DFT-r2SCAN gives Mg2Co3Ni (space group No. 166) an asymmetry parameter of the electric field gradient at Ni of 0.00, a Ni quadrupolar coupling constant CQ (absolute value) of 9.92 MHz and a highest ν_NQR(Ni) of 4.96 MHz. r²SCAN+U predicts that A-site-ordered perovskite YCu3Mn4O12 (space group Im-3) has an asymmetry parameter of the electric field gradient at Mn of 0.00, a Mn quadrupolar coupling constant CQ (absolute value) of 9.78 MHz, a highest ν_NQR(Mn) of 2.93 MHz, a principal EFG component Vzz at the O site of -8.13 ×10²¹ V/m², an asymmetry parameter of the electric field gradient at O of 0.80 and an O quadrupolar coupling constant CQ (absolute value) of 5.03 MHz. DFT-r2SCAN predicts that Fe2Co2Ni2GaAl (space group P-4m2) has an asymmetry parameter of the electric field gradient at Ga of 0.00, a Ga quadrupolar coupling constant CQ (absolute value) of 0.769 MHz, a highest ν_NQR(Ga) of 0.384 MHz, a principal EFG component Vzz at the Al site of -0.06 ×10²¹ V/m², an asymmetry parameter of the electric field gradient at Al of 0.00 and an Al quadrupolar coupling constant CQ (absolute value) of 0.200 MHz. DFT-r2SCAN gives Sc4Ni2ZnGa (space group No. 166) an asymmetry parameter of the electric field gradient at Ga of 0.00, a Ga quadrupolar coupling constant CQ (absolute value) of 0.577 MHz and a highest ν_NQR(Ga) of 0.288 MHz.